We ran r2SCAN on Ba2CN2BrCl (Cm, #8) and found that its mean Br–neighbor distance (14 nearest neighbors) is 3.666 Å and its mean Cl–neighbor distance (14 nearest neighbors) is 3.655 Å.